First-principles data

- monoclinic In3GaAl2As2P4 in Cm, no. 8: r²SCAN+D3(BJ) (remark: doubtful: it includes the strain energy of another functional's geometry) heat of formation -0.48 eV per atom